Calculated properties

La2MoO5 (P4/m) was studied in DFT-r2SCAN, where its incompressibility equals 140 GPa. Within DFT-HSE06, Na3Mg2SbS6 (C2/m) is found to have a computed VBM–CBM gap of 2.0 eV. Within r2SCAN with the RPA's correction, a neutral Zn vacancy in L10 PtZn (P4/mmm) is found to have a RPA-corrected zinc vacancy formation energy of 2.17 eV. The (10-10) face of InN₂Zr₃ (P6₃/mmc, hexagonal) was studied in the study of adsorption in BEEF-vdW (on RPBE's structures), where its BEEF-vdW uncertainty in the adsorption energy of CO equals 0.21 eV. Within DFT-r2SCAN, V6CrGe (Pm-3) is found to have a net magnetization of 0.0 μB/atom. The (111) face of SiTi₂ (I4/mcm, tetragonal) was studied in DFT (LDA), where its workfunction equals 4.2 eV. Within DFT-r2SCAN, GeO₄Ti (P-42₁m, tetragonal) is found to have a formation energy of -2.5 eV/atom. Within DFT-r2SCAN, B₂In₃Rh₆Sn₂ (P-62m, hexagonal) is found to have a formation energy of -0.5 eV/atom.